Simulation summary

bare cubic TaN(100), distorted, surface Ta atom (bonded to 5 N, and to Cl and Zr of the adsorbate; 0.5 Å below the adsorbate-free surface's top heavy atom; one of 2 alike) beside intact adsorbed ZrCl4, coverage 0.65 per nm² / r2SCAN ΔSCF on r2SCAN+rVV10 geometries (remark: its lab check passed, but had no case like this; the thin slab distorts; the surface is metastable, as it has a lower form; the slab is probably too thin, so it may be 0.4 eV off) / XPS chemical shift of Ta 4f7/2 from the substrate component: -0.20 eV / initial-state contribution to the substrate-referenced tantalum 4f7/2 binding-energy shift: -0.31 eV / core-hole screening contribution to the Ta 4f7/2 BE shift relative to the substrate signal: 0.11 eV